DFT results

r2SCAN predicts that tetragonal Fe-Pt-Au compound FePt6Au (P4/mmm) has a N(E_F) with SOC of 0.81 per eV per atom.
r2SCAN gives CuAl2-type Ta2Ni a modulus of rigidity of 98.2 GPa, a Young's modulus (Y) of 258 GPa, a ν of 0.31, a D_calc of 15.1 g/cm^3, an inverse volume compressibility of 232 GPa and a universal anisotropy index A^U of 0.18.
r2SCAN predicts that CaLaMgIn (F-43m) has an average QTAIM charge of Ca of 1.29 e, an average QTAIM charge of La of 0.97 e, an average QTAIM charge of Mg of -0.32 e and an average QTAIM charge of In of -1.94 e.
r2SCAN predicts that hexagonal Pd-Zn-In compound Pd2Zn3In (P6/mmm) has a L* of 77, an a* (CIELAB colour) of -1, a b* value of -5 and a CIELAB chroma C* of 5.
r2SCAN gives rhombohedral strontium europium tantalum oxide (Sr2EuTaO6) (R-3) an average electron effective mass of 7.70 m_0.
r2SCAN gives CsGaHP3O10 (P2/c) an energy spacing of the two uppermost valence bands of 0.05 eV.
r²SCAN shifted to the HSE06 gap predicts that orthorhombic silver copper fluoride (Ag2CuF4) (Cmmm) has an index of refraction for a-polarized light (589 nm) of 1.63, a refractive index n_b at 589 nm of 1.65 and a refractive index for 589 nm light polarised parallel to the c-axis of 1.67.
r2SCAN gives tetragonal ordered Hf0.5Zr0.5Ru (P4/mmm) an average volume of hafnium atoms by Bader partitioning of 13.1 Å3, an average volume of zirconium atoms by Bader partitioning of 12.8 Å3 and an average volume of ruthenium atoms by Bader partitioning of 21.2 Å3.